Simulation summary

crystal	space group	case	theory	magnetic moment [Bohr magnetons per atom]
Sr$_{2}$FeO$_{2}$F$_{2}$	I4/mmm	-	PBEsol+SOC	0.46
CoPt$_{4}$Ni	P4/mmm	uniaxial [100] strain of +0.75%	HSE06	0.74
CrCu3As2	P-4m2	-	r2SCAN+rVV10	0.40
RbNiPF$_{6}$	P3	-	r2SCAN+rVV10	0.22